We ran MACE-MPA-0 (machine-learned potential) on the Sr(Nb)^× defect in strontium niobium oxide (Sr3Nb4O12) [Im-3] (38-atom host supercell, chemical potentials taken from the elemental phases) and found that its formation energy is 0.32 eV.
We ran MS0 on In2Ga2N3As [R3m] and found that its density of states within about 0.4 eV of the Fermi level is 0.068 states/eV per atom.
When the (010) surface of Cu2SiS3 [Fdd2] (16.5 Å film) is calculated with SG4, the ionization potential is 5.04 eV.
When the Vac(O)^× defect (site 1 of 5) in erbium silver tungsten oxide (ErAgW2O8) [C2/m] (24 atoms per supercell) is calculated with r2SCAN0, the computed gap between filled and empty levels is 2.982 eV, the net spin moment of the cell is 6 μB and the largest spin moment on one atom is 2.983 μB.
We ran r2SCAN on the (10-11) surface plane of MnGe (manganese monogermanide) [P6/mmm] (10.8 Å thick layer) and found that its surface energy is 1.74 J/m2.
When the N(O) defect in silver palladium oxide (Ag2PdO2) [Immm] (with 25% nitrogen) is calculated with r2SCAN, the lattice constant a is 3.022 Å, the lattice constant b is 4.477 Å, the lattice constant c is 9.938 Å, the mean distance from the doped site to its 4 nearest neighbours is 2.087 Å and the change in volume per atom is -1.451 %.
When the S(O) defect in strontium ruthenium osmium oxide (SrRuOsO6) [P312] (with 5.56% sulfur) is calculated with r2SCAN (remark: doubtful), the net spin moment of the cell is 0.000 μB and the largest spin moment on one atom is 1.457 μB.
We ran PET-OMat-S (machine-learned potential) on the Ag(Pd) defect (next to 4 Al and 8 Pd) in intermetallic TaPd6Al [P4/mmm] (1 out of 24) and found that its substitution energy is 0.83 eV.
We ran PET-OMat-S (machine-learned potential) on Ta8AgAu3 [P1] and found that its volume is 18.1 Å³/atom.
We ran HSE06 on an intermetallic CaMg2Rh(010) slab [Pnma] (3.9 Å thick layer) and found that its density of states within about 0.2 eV of the Fermi level is 0.375 states/eV per atom.
When the As(Cu)^× defect (site 2 of 2) in Zr2Cu2GeSiAs2 [P-4m2] (32 atoms per supercell) is calculated with r2SCAN, the density of states within about 0.4 eV of the Fermi level is 0.257 states/eV per atom.
We ran HISS on the (11-20) surface plane of yttrium indium phosphide (Y2InP) [R-3m] (3.9 Å thick layer) (remark: doubtful: it includes the strain energy of another functional's geometry) and found that its surface energy is 1.18 J/m2.
When LaNiP [P63/mmc] is calculated with HSE06, the density of states within about 0.4 eV of the Fermi level is 0.358 states/eV per atom.
When a Ti4AlGeN2(11-20) slab [P-6m2] (4.5 Å thick layer) is calculated with r2SCAN, the work function is 3.45 eV.
We ran PET-OMAD-S (machine-learned potential) on intermetallic AgCu4 [I4/mmm] and found that its volume is 12.4 Å³/atom.
We ran PBE0 on Ga substituting for Cu in Cu2ZnSiS4 [Pmn21] (25% Ga) and found that its computed widest gap near the Fermi level is 2.814 eV and its computed gap between filled and empty levels is 2.814 eV. When undoped Cu2ZnSiS4 (orthorhombic wurtz-stannite, Pmn21) is measured, the optical gap is 3.25 eV (optical band edge).